Calculated properties

| Formula | Symmetry | expt. | Functional | Result |
|---|---|---|---|---|
| LiRuF4 | Cmmm | - | r²SCAN+rVV10 | mass density 4.62 g/cc; signed distance to the hull of all other phases (positive above) 46 meV atom⁻¹; energy of cohesion 4.29 eV atom⁻¹ |
| LaRu3Si2 | Cccm | - | r²SCAN | mass density 8.35 g/cc; signed distance to the hull of all other phases (positive above) 99 meV atom⁻¹; energy of cohesion 6.05 eV atom⁻¹; N(E_F) 0.63 per eV per atom |
| double perovskite Sr2CoFeO6 | Fm-3m | - | r²SCAN+U | mass density 5.68 g/cc; signed distance to the hull of all other phases (positive above) 43 meV atom⁻¹; N(E_F) 0.14 per eV per atom |
| cubic ZnIn2S4 | Fd-3m | density = 4.74 g/cm³ (spinel, prepared at 40 kbar and 670 K, quenched) | r²SCAN | mass density 4.67 g/cc; signed distance to the hull of all other phases (positive above) 0 meV atom⁻¹; energy of cohesion 3.40 eV atom⁻¹ |
| Na2SnGe2O7 | C2/c | - | r²SCAN | mass density 4.71 g/cc; signed distance to the hull of all other phases (positive above) -4 meV atom⁻¹; energy of cohesion 4.67 eV atom⁻¹ |
| BiZnO2I | P4mm | - | r²SCAN+rVV10 | mass density 7.08 g/cc; signed distance to the hull of all other phases (positive above) 72 meV atom⁻¹; energy of cohesion 3.53 eV atom⁻¹ |
| K4As2O7 | C2/m | - | GGA-PBE | mass density 2.80 g/cc; signed distance to the hull of all other phases (positive above) 49 meV atom⁻¹; energy of cohesion 4.03 eV atom⁻¹ |
| RbLiS | P4/nmm | - | r²SCAN+rVV10 | mass density 2.99 g/cc; signed distance to the hull of all other phases (positive above) -43 meV atom⁻¹; energy of cohesion 3.25 eV atom⁻¹ |